CoAg4Al3 (space group R3m) (spins ferromagnetic) was studied in DFT (PBEsol), where its density of states within about 0.4 eV of the Fermi energy equals 0.430 states/eV per atom, its spin polarisation in the vicinity of the Fermi level equals -13.38 % and its highest spin moment of any atom equals 0.573 Bohr magnetons.

Within r2SCAN+rVV10, MnRu2PdCo2 (space group P4mm, #99) (on the lattice of MnFe2PdCo2) (remark: doubtful: it relaxed to a cell whose proportions differ from the given one's by over 8%) is found to have a calculated band gap of 0.00 eV.

Within mTASK, ScAl6GaAs8 (space group P3m1, #156) is found to have a hole effective mass (harmonic mean over directions) of 0.364 m0.

V2WMo2 (space group R-3m, #166) was studied in DFT (PBEsol), where its density of states within about 0.2 eV of the Fermi energy equals 0.576 states/eV per atom, its arithmetic mean of the Voigt and Reuss shear moduli equals 101.4 GPa, its VRH Young's modulus equals 268.8 GPa, its elastic stiffness constant C11 equals 384.8 GPa, its elastic stiffness constant C12 equals 181.4 GPa and its elastic stiffness constant C13 equals 204.5 GPa.

CoCuP (space group F-43m, #216) (on the lattice of CoCuAs) was studied in optPBE-vdW (remark: doubtful), where its arithmetic mean of the Voigt and Reuss shear moduli equals 36.69 GPa, its VRH Young's modulus equals 92.90 GPa, its elastic stiffness constant C11 equals 108.0 GPa, its elastic stiffness constant C12 equals 45.29 GPa, its elastic stiffness constant C44 equals 40.72 GPa and its Poisson's ratio ν_H in the Hill approximation equals 0.266.

Within LDA+SOC, C3H12AlN (space group R3m, #160) is found to have a calculated E_g^dir of 5.120 eV.

Within DFT (r2SCAN), TlInF6 (space group R-3, #148) (remark: doubtful: two programs disagree under PBEsol) is found to have a Poisson's ratio ν_H in the Hill approximation of 0.230 and a longitudinal wave velocity of the polycrystalline aggregate of 2.893 km/s.

When U3O8 (Amm2) is measured, the formation enthalpy is -854.4 kcal/mol (298 K, combustion calorimetry). Within MACE-MPA-0 (machine-learned potential), U3O8 (space group Cmmm, #65) (started as C222) is found to have an E_form of -3.39 eV per atom.

Within r2SCAN+rVV10, ZrW4Se10 (space group P-3m1, #164) is found to have a density of states within about 0.4 eV of the Fermi energy of 0.422 states/eV per atom.

C8H6O4 (space group P-1, #2) was studied in r2SCAN+D3(BJ), where its b-axis length equals 7.063 Å, its length of lattice vector c equals 7.993 Å, its crystal density equals 1.660 g cm⁻³, its ⟨d_NN⟩ equals 1.171 Å, its d_min(C–first shell) equals 1.078 Å and its distance from carbon to the furthest atom in its first coordination sphere equals 1.462 Å.

MnBiO4 (space group I41/amd, #141) (spins up-down-up-down) was studied in hybrid DFT (HSE06), where its net magnetic moment μ equals 0.00 μB/atom.

NbFe2Au8 (space group C2/m, #12) was studied in hybrid DFT (HSE06), where its net magnetic moment μ equals 0.55 μB/atom.

Ti3MoAl2 (space group P-3m1, #164) was studied in HSEsol (remark: doubtful: the average over energy may be far from the value at the Fermi level itself, and can even change the other way), where its density of states within about 0.2 eV of the Fermi energy equals 0.218 states/eV per atom.

BaPb2Sc4O9 (space group R-3m, #166) was studied in LDA (VWN), where its calculated band gap equals 2.05 eV.

Within DFT (r2SCAN), SrGaTaO5 (space group C2/c) (-0.75% uniaxial strain along [010]) is found to have a calculated band gap of 4.12 eV.

Within r2SCAN+rVV10, SbInPAs (space group R3m) (at 4 GPa) is found to have a volumetric strain of -9.908 %.

HgN2 (space group C2/m, #12) was studied in DFT (PBEsol), where its electron effective mass equals 0.15 m0.

Rb2LiNiF6 (space group Fm-3m) (no spin) was studied in DFT (PBEsol), where its V/N equals 13.2 Å³/atom.

Within optB88-vdW, FeCoPt4Ni4 (space group P4mm, #99) is found to have a density of states within about 0.2 eV of the Fermi energy of 1.304 states/eV per atom, a spin polarisation in the vicinity of the Fermi level of -51.54 % and a highest spin moment of any atom of 2.755 Bohr magnetons.

SrBi2O4 (space group C2/m) (-3% biaxial strain in the (100) plane) was studied in HSE06+D3, where its V/N equals 18.0 Å³/atom.

Within DFT (r2SCAN), Sc4AsSe3 (space group Cmmm) (+1.5% uniaxial strain along [010]) is found to have a distance from selenium to the furthest atom in its first coordination sphere of 2.885 Å and an average lateral strain of -0.199 %.

DyCu2Si2 (space group I4/mmm) (+2% uniaxial strain along [001]) was studied in SevenNet-l3i5 (machine-learned potential), where its total energy per atom referenced to zero strain equals 2.145 meV atom⁻¹ and its stress along the uniaxial loading direction (positive for tension) equals 2.208 GPa.

Within PBEsol+DMFT, NbWMo (space group P3m1, #156) (at 16 GPa) is found to have a largest long-lived d-shell local moment in the paramagnetic state of 0.062 Bohr magnetons, a maximum instantaneous local moment of a d shell of 1.732 Bohr magnetons and an effective mass enhancement of 1.053.

Within HISS, Ta2Se3 (space group P21/m, #11) (-1.5% biaxial strain in the (100) plane) is found to have a calculated band gap of 0.00 eV.